Calculations on Be3Te4Zn (P-43m) (temperature: 300) with hybrid DFT (HSE06) yield a lattice thermal conductivity along c at 300 K by the Boltzmann equation in HSE06 of 25.66 W/(m K).

With DFT (r2SCAN), we obtain for divanadium nitride (V2N) (P4_2/mnm) a mean ε2 of the transitions between bands from 800 to 2500 nm of 44.9, a mean absorption of a small sphere in water from 700 to 1350 nm of 3.4 μm² per μm³ and a mean absorption of a small sphere in water from 400 to 700 nm of 14.4 μm² per μm³.

With hybrid DFT (HSE06), we obtain for BaSr4O5 (C2/m) a calculated band gap of 4.40 eV.

With r2SCAN+D3, we obtain for S8SeTa3 (P2_1/m) a density of 6.64 g/cm³, an energy above competing phases of 46 meV/atom and a states at Fermi level of 0.22 per eV per atom.